When In7N2P4As in R3m, #160 ([11-20] axis strained by -2.25%, remaining dimensions unchanged) is calculated with GGA-PBEsol (remark: without LO-TO splitting), the highest optical phonon frequency at Γ is 509 cm^-1. When ScBiS2 in C2/c (-0.8% uniaxial strain along [010]) is calculated with r²SCAN (remark: without LO-TO splitting), the highest optical phonon frequency at Γ is 357 cm^-1. We ran HSE06 on PbCd3S4 in Cm, #8 (remark: without LO-TO splitting) and found that its highest optical phonon frequency at Γ is 308 cm^-1. We ran GGA-PBEsol on Ba2CaB2Se4O2 in P-1, #2 (remark: without LO-TO splitting) and found that its highest optical phonon frequency at Γ is 1319 cm^-1. We ran GGA-PBEsol on α-Ti in P63/mmc (+1% uniaxial strain along [11-20]) (remark: without LO-TO splitting) and found that its highest optical phonon frequency at Γ is 195 cm^-1. When NaHI2 in I4/mcm, #140 is calculated with GGA-PBEsol (remark: without LO-TO splitting), the highest optical phonon frequency at Γ is 896 cm^-1. When TiNbSiC in P63mc, #186 is calculated with PET-MAD-S 1.6 (machine-learned potential) (remark: without LO-TO splitting), the highest optical phonon frequency at Γ is 618 cm^-1. We ran PET-MAD-S 1.6 (machine-learned potential) on hexagonal zirconium monoxide in P-62m, #189 (-0.8% uniaxial deformation along [1-100]) (remark: without LO-TO splitting) and found that its highest optical phonon frequency at Γ is 558 cm^-1.